| Crystal | System | Method | Density of states within about 0.2 eV of the Fermi level [states/eV per atom] |
|---|---|---|---|
| Sc₄PdIn₃ | (110)-oriented film, thickness t ≈ 9 Å (ordered-cell indices) | HSE | 0.505 |